Simulation summary

RPBE//rev-vdW-DF2 gives the reaction Ni(tmeda)Cl2* → Ni(tmeda)Cl* + Cl* on Al/Ni-terminated NiAl(110) precovered with 7.3 CH3 per nm² (1.64 nm² cell, tmeda: tetramethylethylenediamine) (remark: only an estimate, as no saddle converged; may be bound too weakly, as this method favours another spin; the reactant is unbound in this method, so this means little) an activation barrier from the adsorbed reactant of 0.21 eV. r2SCAN ΔSCF on r2SCAN+rVV10 geometries predicts that an F atom (in C5HF6O2; bonded to C; one of 6 alike) of reacted hexafluoroacetylacetone (enol) (split into C5HF6O2 (on In) and H (on O)) on OH-terminated bixbyite In$_{2}$O$_{3}$(111) with a bridging OH density of 3.4 nm⁻² (surface coverage 0.56 nm⁻²) (remark: its lab check passed, but had no case like this; other products may be lower) has a core-level F 1s binding energy (from the vacuum level of the adsorbate-free surface, calibrated to one measured line) of 692.55 eV. DFT (r2SCAN) predicts that a $\mathrm{Rh_{Ta}}$ center in Ta (tantalum metal) (P4$_{2}$/mnm, tetragonal) (most stable of the symmetry-inequivalent sites) has a Bader charge of Rh of -1.72 e, a magnetic moment of Rh of 0 μB, a relaxation volume of -6.0 Å³ and a shortest Rh-Ta distance of 2.63 Å. r2SCAN+rVV10 predicts that a single Ti adatom on free-standing pristine monolayer h-BN under 6% biaxial tensile strain (activated state for permeation through the membrane) has a deformation energy of the sheet of 10.11 eV. harmonic transition-state theory on optB88-vdW//rev-vdW-DF2 predicts that (CH3)2NNH2* → CH3N(CH2)NH2* + H* on Ru(0001) at a precoverage of 1.3 COD per nm² (1.59 nm² cell, cod: 1,5-cyclooctadiene) (remark: the same calculation in rev-vdW-DF2 missed its lab check on clean surfaces' barriers; any barrier to entering the layer is left out; may be too fast, as any rise to the separated fragments isn't counted) has a log10 of the reaction probability per collision from the gas (300 °C, if the layer doesn't block it) of 0.0. r2SCAN + one-dimensional multiphonon theory with HSE06 coupling predicts that the $\mathrm{C_{Si}}$–$\mathrm{Mg_{Si}}$ center in 4H-carborundum (both on k sites of Si, spin moment 1 μB in charge state -1 and 0 μB in charge state -2) (remark: other routes probably dominate; such values missed their lab check badly, and real capture can be far faster) has a direct multiphonon capture cross-section at 300 K (electron capture at charge -1) of 3.8e-21 cm². RPBE at r2SCAN's lattice gives the $\mathrm{Ca_{Ga}}$–$\mathrm{P_{N}}$ center in wurtzite gallium(III) nitride (charge state 0, C_3v symmetry) a mean distance from P to 3 Ga neighbours (for the defect's P) of 2.207 Å. DD-PBE0 on HSE06 geometries predicts that the $\mathrm{F_{O}}$–$\mathrm{Fe_{Ga}}$ center in β-gallia (C2/m, monoclinic) (charge +1, spin 5/2, on the O site with 3 Ga at a mean 1.91 Å and the Ga site with 6 O at a mean 2.00 Å, about C1 symmetry, nucleus: O with 3 Ga at 1.87 to 2.12 Å and 1 Fe at 1.98 Å, 1.98 Å from the atom with the most spin) has an isotropic ¹⁷O hyperfine coupling a of -12.6 MHz, an axial ¹⁷O hyperfine coupling b (A∥ = a + 2b) of -3.52 MHz, a quadrupole coupling eQVzz/h of ¹⁷O of -2.35 MHz and a net spin on the atom (in its Voronoi cell) of 0.127 electrons. DFT (PBEsol) predicts that a single Nb adatom at an A step (with a square microfacet) of Pt(111) (remark: the same calculation in r2SCAN+rVV10 missed its lab check on metal adatoms; the adatom is metastable, as it's lower once it enters or rearranges the surface) has an adsorption energy at the step's foot, from the free atom (negative if bound) of -9.144 eV. hybrid DFT (HSE06) gives wurtzite-type ZnS with cadmium substituted on 50% of the cation sites (relaxed lattice parameters and positions (zero stress), one Zn$_{24}$Cd$_{24}$S$_{48}$ SQS, no configurational averaging) (remark: not checked against measurements) a static permittivity perpendicular to c (at fixed strain) of 8.47, a static permittivity along c (at fixed strain) of 9.01, an optical permittivity perpendicular to c of 5.11 and an optical permittivity along c of 5.19. DFT (r2SCAN) predicts that an O atom (bonded to 4 In; 2.61 Å from the defect) at two interstitial H from a split H2 (charge 0; as one H on metal and a hydroxyl; the metals nearest to either H are In at 1.8 Å, Ga at 2.6 Å, In at 2.7 Å, In at 2.7 Å and In at 2.8 Å) in indium gallium oxide (amorphous, 2 In per 1 Ga) (remark: such values missed their lab check; a learned potential made the glass; the sign means little, as η is near 1) has a quadrupole coupling C_Q of ¹⁷O of -2.93 MHz and a field-gradient asymmetry η of 0.97. r2SCAN molecular dynamics predicts that one impact of a neutral 5 eV O atom on a-SiO$_{2}$ with F (reconstructed) (incidence ⊥ surface, F 0.56 Å off the incident axis at depth 1.4 Å, Si 0.92 Å off it at depth 2.3 Å, slab T = 0 K, depth from the top host atom (+ below, − above)) (remark: one trajectory, not a mean; a learned potential made the glass) has a distance from the projectile to its nearest atom (at 1.2 fs) of 2.85 Å, a distance from the projectile to its nearest atom (at 9.3 fs) of 2.23 Å, a distance from the projectile to its nearest atom (at 17.8 fs) of 1.67 Å, a distance from the projectile to its nearest atom (at 32.7 fs) of 1.54 Å, a distance from the projectile to its nearest atom (at 47.7 fs) of 1.49 Å and a distance from the projectile to its nearest atom (at 64 fs) of 1.56 Å. r2SCAN+rVV10 gives the reaction As-Se + HCl → As-Cl + H-Se of one molecule with one As-Se bond in glassy As$_{2}$Se$_{3}$ (before reaction, molecule adjacent to a single bond of length 2.42 Å selected for low TS energy, target As bound to 3 Se, departing Se bound to 2 As with a bond angle of 105°) (remark: a learned potential made the glass) a Bader charge of the attacked As of 0.57 e, a Bader charge of the leaving Se of -0.31 e, a Bader charge of the molecule's Cl of -0.44 e and a Bader charge of the transferred H of 0.33 e. LAK on r2SCAN geometries gives an In atom (with a share of the trapped electrons; neighbours O at 2.09, 2.23, 2.28 and 2.32 Å; nearest metal Zn at 3.12 Å; 2.8 Å from the defect) at interstitial H (charge -1; as a hydroxyl; nearest metals In at 2.4 Å, In at 2.6 Å, Zn at 2.7 Å, Zn at 2.7 Å and In at 2.8 Å) in indium zinc oxide (amorphous, 2 In per 1 Zn) (remark: such values missed their lab check, which had only other elements; a learned potential made the glass; it may ionize in a larger cell; metals trap two of the electrons, and in HSE06 such forms are almost never as stable as charge +1) a quadrupole coupling C_Q of ¹¹⁵In of -173 MHz and a field-gradient asymmetry η of 0.82. HSE06//r2SCAN+rVV10 predicts that bare ZrO$_{2}$(001) (monoclinic, rearranged, 5.6 O replaced per nm², 2 Br added per O removed) (1.07 nm² slab cell) (remark: a rebuilt layer, which a real surface needn't reach) has a highest occupied level of the slab's upper half (relative to vacuum) of -7.67 eV and a lowest unoccupied level of the slab's upper half (relative to vacuum) of -4.12 eV. hybrid DFT (HSE06) predicts that interstitial Si near the interface of SiO2 on Si(001) (model 3) (4.2 Å from interface 1 on the a-SiO$_{2}$ side, q = +2: 4 O neighbours, q = 0: 3 O + 1 Si neighbours) (remark: one site in one model; one charge is only metastable; the defect moves or rebonds away from this site; this method missed its lab check) has a transition level above valence band of Si (+2/+1) of -0.72 eV, a transition level below conduction band of Si (+2/+1) of 1.85 eV, a transition level above valence band of amorphous SiO2 (+2/+1) of 2.96 eV and a transition level below conduction band of amorphous SiO2 (+2/+1) of 4.51 eV. rev-vdW-DF2 gives an ordered monolayer of the phosphonic acid C18H39O3P (R-PO(OH)2 → RPO3H* + ½ H2, R = octadecyl) on bare CoSi2(111), ending in a Si-Co-Si trilayer (remark: this kind of calculation missed its lab check; at one density or more, a proton has passed between the heads, so the equation gives their average form; at one density or more, includes a rearrangement of the surface) a packing density with the lowest energy per molecule (out of 3.28 and 4.1) of 4.10 molecules/nm². PBE0-D3(BJ) on a saddle from the learned potential OrbMol-v2 predicts that the metathesis reaction MoO$_{2}$F$_{2}$ + TiCl$_{4}$ → MoO$_{2}$ClF + TiCl$_{3}$F in the gas phase (remark: not checked against measurements; DFT didn't confirm this saddle) has a transition-state electronic energy relative to the separated reactants (singlet path, step 1 of 2) of -12.1 kJ/mol. DFT (r2SCAN) gives an In atom (bonded to 5 O at 2.08 to 2.32 Å) (the lower in coupling of 2 such) in amorphous In-Ga-Zn-O (In:Ga:Zn = 5:1:3) (melt-quench model no. 6, without defects) (remark: such values missed their lab check, which had only other elements; a learned potential made the glass) a quadrupole coupling C_Q of ¹¹⁵In of 231 MHz and a field-gradient asymmetry η of 0.88. hybrid DFT (HSE06) predicts that the $\mathrm{C_{N}}$–$\mathrm{Ti_{Al}}$ center in w-aluminium nitride (charge -1, spin 1/2, about Cs symmetry, nucleus: Al with 4 N at 1.87 to 1.90 Å, 3.03 Å from the atom with the most spin, mean of 2 alike) (remark: the isotropic part lacks core polarization) has a principal ²⁷Al hyperfine value (smallest in size) of 15.2 MHz, a principal ²⁷Al hyperfine value (middle in size) of 15.9 MHz and a principal ²⁷Al hyperfine value (largest in size) of 18.0 MHz. optB86b-vdW gives an antiparallel bilayer of H-WTe2 on SnS2 sliding from AbC AcA to AbC BaB stacking (atomic planes listed from the bottom, A/B/C for anions, layers strained to share one in-plane unit cell) (remark: not checked against measurements; rough, as the gap is nearly or fully closed; sensitive to the choice of valence shells) an interlayer binding energy (in AbC AcA stacking) of 23.94 meV/Å², a sliding barrier (out of AbC AcA stacking) of 36.87 meV per unit cell, a sliding barrier per area (out of AbC AcA stacking) of 3.301 meV/Å², a sliding barrier (out of AbC BaB stacking) of 5.72 meV per unit cell and a peak interlayer shear stress (out of AbC AcA stacking) of 642 MPa. harmonic transition-state theory on r2SCAN+rVV10//rev-vdW-DF2 gives the dissociation of adsorbed N$_{2}$O into adsorbed NO and N on CO-precovered Ir(111) (7.8 CO per nm²) (slab cell with a surface area of 1.03 nm²) (remark: the same calculation in rev-vdW-DF2 missed its lab check on clean surfaces' barriers; the barrier may be too high, as the path starts above the reactants' lowest state; the layer rearranges into a higher form than its reference, and a lower one may exist) a log10 of the backward rate constant in s⁻¹ (300 °C, per site at unit coverages) of -0.7 and a log10 of the reaction probability per collision from the gas (300 °C, if the layer doesn't block it) of -5.5. HSE06 on r2SCAN geometries predicts that a Zn atom (bonded to 5 O; to 4 O without the defect; 3.97 Å from the defect) at interstitial H (charge -1; as H on metal; nearest metals Zn at 1.6 Å, Ga at 1.8 Å, In at 3.1 Å, In at 3.3 Å and In at 3.3 Å) in amorphous In-Ga-Zn-O (In:Ga:Zn = 3:1:1) (remark: such values missed their lab check; a learned potential made the glass; usually not the lowest form at this charge) has a quadrupole coupling C_Q of ⁶⁷Zn of 18.5 MHz. hybrid DFT (HSE06) gives Cu on Zn's site next to Mg on Zn's site in wurtzite ZnO (P63mc) (charge +1, spin 1, about C1 symmetry, nucleus: O with 1 Cu at 1.89 Å and 3 Zn at 1.99 to 2.04 Å, 1.89 Å from the atom with the most spin) a net p spin on the atom (in its PAW sphere) of 0.136 electrons.